Computed values

r²SCAN+rVV10 run on Rb2VSe5 (C2, #5) (remark: not the ground state; doubtful: it includes the strain energy of another functional's geometry) finished: formation enthalpy = -0.90 eV per atom
LDA run on KNa2AsI6 (R3), neutral K-on-Na antisite (site 2 of 2), 40-atom cell, from the pure elements (remark: doubtful: it includes the strain energy of another functional's geometry) finished: energy of formation = -0.58 eV
PET-OMat-S (machine-learned potential) run on Hf3Mn2Ag (P4/mmm, #123) finished: polycrystalline shear modulus in the Voigt-Reuss-Hill approximation = 45.43 GPa, aggregate Young's modulus Y (VRH) = 121.6 GPa, C11 = 228.8 GPa, C12 = 81.47 GPa, C13 = 87.82 GPa, C33 = 167.1 GPa
r²SCAN run on CaZrP2 (R3m, #160), (11-20) face, slab thickness = 9.4 Å finished: E_surf = 1.21 J/m^2
r²SCAN run on CoPt5 (Cmmm, #65) finished: calculated bandgap = 0.00 eV
N12 run on PdSn (P63/mmc, #194), (10-10) face, slab thickness = 7.1 Å finished: work function = 3.88 eV
r²SCAN run on AgCu4In (F-43m, #216), neutral Ag-on-Cu antisite, 24-atom supercell finished: average nearest-neighbor outward relaxation at the defect site = 0.076 Å, largest displacement of a host atom = 0.088 Å
HSE06 run on Ge3Se4 (C2/m, #12), (110) face, slab thickness = 7.1 Å finished: calculated bandgap = 0.00 eV
r²SCAN run on CsInBr3 (P-1) finished: mean atomic volume = 43.7 Å^3/atom
SG4 run on ThCuAsO (P4/nmm, #129) finished: mean density of states in a window of roughly ±0.2 eV centred on EF = 0.054 states/eV per atom, polycrystalline shear modulus in the Voigt-Reuss-Hill approximation = 75.31 GPa, aggregate Young's modulus Y (VRH) = 191.9 GPa, C11 = 271.0 GPa, C12 = 83.25 GPa, C13 = 104.8 GPa
BEEF-vdW run on ordered Sn0.25Ge0.6875Si0.0625 (P3m1, #156), neutral vacancy on the Sn sublattice (site 4 of 4), 48-atom supercell (remark: doubtful: a label or description may not fit the structure that was computed) finished: mean density of states in a window of roughly ±0.4 eV centred on EF = 0.160 states/eV per atom
WC run on Zr2TaS6, sheet (remark: doubtful) finished: mean density of states in a window of roughly ±0.4 eV centred on EF = 0.417 states/eV per atom